Calculated properties

Formula  System  Theory  Remark  Total electron-impact ionization cross section Q_ion(10 eV) [Å²]  Total electron-impact ionization cross section Q_ion(12 eV) [Å²]  Total electron-impact ionization cross section Q_ion(15 eV) [Å²]  Total electron-impact ionization cross section Q_ion(20 eV) [Å²]  Total electron-impact ionization cross section Q_ion(30 eV) [Å²]  Total electron-impact ionization cross section Q_ion(50 eV) [Å²]
gaseous SO(OH)  name: hydroxooxosulfur  binary-encounter-Bethe (BEB) theory on Hartree-Fock orbitals with an ωB97M-V threshold  not checked against measurements  0.0581  0.197  0.520  1.44  3.26  5.05
gaseous ZrCl3(NMe2)  name: trichloro(dimethylamido)zirconium  binary-encounter-Bethe (BEB) theory on Hartree-Fock orbitals with an ωB97M-V threshold  not checked against measurements; Hartree-Fock's electronic state may differ from DFT's  0.109  0.400  2.14  6.81  13.3  18.7
gaseous Ir(thd)(CO)2  name: dicarbonyl(2,2,6,6-tetramethyl-3,5-heptanedionato)iridium  binary-encounter-Bethe (BEB) theory on Hartree-Fock orbitals with an ωB97M-V threshold  not checked against measurements; Hartree-Fock's electronic state may differ from DFT's  0.413  1.35  3.90  11.2  23.6  35.0
gaseous SiH2(NH2)2  name: diaminosilane  binary-encounter-Bethe (BEB) theory on Hartree-Fock orbitals with an ωB97M-V threshold  not checked against measurements  0.0453  0.409  1.29  3.16  6.04  8.38
gaseous AlCl2(Me-amd)  name: dichloro(N,N'-dimethylacetamidinato)aluminium  binary-encounter-Bethe (BEB) theory on Hartree-Fock orbitals with an ωB97M-V threshold  not checked against measurements  0.198  0.590  2.68  7.35  14.4  20.5
gaseous Mo(SiMe3)F5  name: pentafluoro(trimethylsilyl)molybdenum  binary-encounter-Bethe (BEB) theory on Hartree-Fock orbitals with an ωB97M-V threshold  not checked against measurements; Hartree-Fock's electronic state may differ from DFT's  0.0270  0.223  0.780  3.48  9.61  15.7
gaseous Hf(OMe)4  name: tetramethoxohafnium  binary-encounter-Bethe (BEB) theory on Hartree-Fock orbitals with an ωB97M-V threshold  not checked against measurements; Hartree-Fock's electronic state may differ from DFT's  0.0912  0.723  2.54  6.54  13.3  19.4
gaseous TeOCl  name: chlorooxotellurium  binary-encounter-Bethe (BEB) theory on Hartree-Fock orbitals with an ωB97M-V threshold  not checked against measurements  0.0714  0.431  1.38  3.37  6.04  8.15